* BaLa₄Y₄ [I4/mmm, #139]: PET-OMat-S (machine-learned potential) bulk modulus 25 GPa
* S₂Ti [P6₃/mmc, #194]: vdW-DF2 bulk modulus 38 GPa [measured: S2Ti (P-3m1): bulk modulus 45.9 GPa]
* CrCoGe [P-62m]: DFT-r2SCAN (remark: doubtful: it relaxed to a cell whose proportions differ from the given one's by over 8%) bulk modulus 154 GPa
* CdClSbSe₂ [C2/m, #12]: MACE-MPA-0 (machine-learned potential) bulk modulus 15 GPa
* Al₄IrNi₂Rh [R3̄m, #166]: DFT-r2SCAN bulk modulus 200 GPa
* CaLaFe4Ge4 [P4/mmm]: DFT-PBEsol bulk modulus 114 GPa
* Ge₂La₂MgZn [Immm, #71]: DFT-r2SCAN bulk modulus 59 GPa
* MgNi2B2 [I4/mmm]: DFT-HSE06 bulk modulus 193 GPa
* Au₈TlZn₂ [C2/m, #12]: DFT-PBEsol bulk modulus 133 GPa
* AsIn₆P₄Sb [C222, #21]: PET-OMAD-S (machine-learned potential) bulk modulus 57 GPa
* CdHgSe₂ [P4/mmm, #123]: DFT-r2SCAN bulk modulus 68 GPa
* Co2Pt4AuPd [P4mm]: EAM (force field) bulk modulus 230 GPa
* AlAs₅Ga₄ [I4̄, #82]: DFT (LDA) bulk modulus 74 GPa
* Pb7SnS8 [Fm-3m]: DFT-PBEsol bulk modulus 60 GPa
* HfNiSi₂ [Cmcm, #63]: DFT-r2SCAN bulk modulus 175 GPa
* FeSiZr [P4/nmm, #129]: MACE-MPA-0 (machine-learned potential) (remark: doubtful: it relaxed to a cell whose proportions differ from the given one's by over 8%) bulk modulus 172 GPa